Computed values

At the r2SCAN molecular dynamics level, one impact of a neutral 25 eV Ar atom on Si(100)-(2×1), with one Cl on each dimer atom (incident along the normal, aimed at a point 0.1 Å from the middle of the widest gap between the top atoms, on a line that passes 1.90 Å from Si 1.2 Å below the top and 0.15 Å from Si 2.5 Å below the top, slab at 0 K) (remark: one trajectory, not a mean) shows a distance of closest approach between the projectile and any Cl atom of 2.63 Å, a distance of closest approach between the projectile and any Si atom of 1.61 Å, a highest recoil energy among the slab's silicon atoms of 11.78 eV and a highest recoil energy among the slab's chlorine atoms of 0.15 eV.